Calculated properties

| formula | case | functional | remark | result |
|---|---|---|---|---|
| a free-standing (101) film of 6 cation layers cut from polar orthorhombic (Pca21) ZrO2 | polar axis c, with 3 H2O taken up on each face and 1 × (H⁺ taken off on the positive face and H⁺ added on the negative face) per 37 Å² cell | PBEsol on r2SCAN+rVV10 geometries | not checked against measurements | energy above the monoclinic bulk (space group P21/c), with H2O referenced to the free molecule at 0 K -20.4 meV per cation |
| nonpolar o-phase (Pbcn) Hf0.5Zr0.5O2 (101) film with 8 layers of metal ions and vacuum on both sides | indexed on a 4.9 × 5.7 × 5.2 Å cell, Hf and Zr in alternate planes, with 3 H2O taken up on each face per 41 Å² cell | PBEsol on r2SCAN+rVV10 geometries | not checked against measurements | energy above the monoclinic bulk (space group P21/c), with H2O referenced to the free molecule at 0 K 98.9 meV per cation; energy of the uncleaved crystal above the bulk monoclinic phase (space group P21/c) 146.2 meV per cation |
| freestanding (-101)-oriented monoclinic HfO2 (P21/c) thin film with a thickness of 8 cation layers | with 4 H2O taken up on each face per 35 Å² cell | one-shot HSE06 on r2SCAN+rVV10 orbitals and geometries | not checked against measurements | energy above the monoclinic bulk (space group P21/c), with H2O referenced to the free molecule at 0 K -124.3 meV per cation |